Simulation summary

Crystal	Case	Method	Remark	Thin-film resistivity at 295 K and 5 nm thickness [μΩ cm]	Thin-film resistivity at 295 K and 10 nm thickness [μΩ cm]	Thin-film resistivity at 295 K and 20 nm thickness [μΩ cm]
MoPt2-type WPt2	(110) single crystal, transport along [1-11], fully diffuse surface scattering (p = 0)	r2SCAN + a Boltzmann size-effect model	not checked against measurements; its bulk resistivity comes from a calculation that missed its lab check	53.4	43.1	37.6